ZrRh4Sn6 [I-42m, tetragonal], 119Sn Mössbauer resonance by r²SCAN => site-averaged isomer shift δ_IS (CaSnO3 or SnO2 reference) 1.81 mm/s
CaAl [I4/mmm, tetragonal] by r²SCAN => CIE L* 82, color coordinate a* -2, CIELAB b* 4, CIELAB chroma 5